Simulation summary

Task: estimate the HSE06 result for BaSnNb2O8 in C2/m.
Answer: theoretical E_gap 5.91 eV

Q: What does r2SCAN give for Ge on the Ga site (site 1 of 3) in Sr2Au3CuGa4 in C222, orthorhombic (1/12 substitution)?
A: The electronic DOS in a window of about ±0.4 eV centered on the Fermi energy is 0.406 states/eV per atom.

Q: What does BLYP give for Ba2Ga3Si (11-20) in P-6m2, hexagonal (film thickness 8.6 Å)?
A: The E_vac − EF is 2.21 eV.

Task: estimate the HSE06 result for Pd3CuZn (001) in Cmcm, orthorhombic (film thickness 8.1 Å) (remark: doubtful: it includes the strain energy of another functional's geometry).
Answer: surface energy σ 1.40 J m⁻²